formula & space group & functional & bulk modulus [GPa] \\
\hline
tetragonal Rb2CdCl2Br2 & No. 139 & GGA-PBEsol & 20 \\
TiAu9 & C2/m & GGA-PBEsol & 175 \\
tetragonal Ac4O4BrCl3 & No. 107 & MACE-MPA-0 (machine-learned potential) & 63 \\
rhombohedral MnFeNi2 & No. 160 & MEAM (force field) & 168 \\
Sc4Ir2CuAgAl8 & Cm & SevenNet-l3i5 (machine-learned potential) & 104 \\
orthorhombic RuCu6Ni2 & No. 71 & GGA-PBEsol & 192 \\
monoclinic SrCaPtLi & No. 8 & PET-OMat-S (machine-learned potential) & 21 \\
hexagonal Ti4AuC2Sb & No. 187 & GGA-PBEsol & 163 \\
PdCuIn4 & P4/mmm & r²SCAN & 79 \\
orthorhombic La3IrO7 & No. 63 & MACE-MPA-0 (machine-learned potential) & 114 \\
triclinic yttrium disulfide & No. 2 & HSE & 75 \\
RuIrCuAl & P4mm & GGA-PBEsol & 232 \\
RbAg2Cl3 & Immm & GGA-PBEsol & 28 \\
Zr2Ir3In2 & R-3m & SevenNet-0 (machine-learned potential) & 135 \\
tetragonal ScAg2Zn & No. 99 & GGA-PBEsol & 99 \\
Ce2Co3IrB4C2 & C222 & MACE-MPA-0 (machine-learned potential) & 185 \\